Simulation summary

formula & symmetry & functional & specific surface energy [J/m^2] \\
\hline
Hf$_2$AuC (10$\bar{1}$1) surface & P6$_3$/mmc & r2SCAN meta-GGA & 1.86 \\